With DFT (PBEsol), we obtain for trigonal CsLaTe2O8 (No. 164) a m_e* of 0.74 m_e. With PBEsol+D3, we obtain for rhombohedral Ba3In4O9 (No. 155) a m_e* of 0.26 m_e. With DFT (PBEsol), we obtain for tetragonal CsNaMgSe2 (No. 119) a m_e* of 0.22 m_e. With MGGAC, we obtain for orthorhombic MgCd2HgTe4 (No. 38) a m_e* of 0.14 m_e.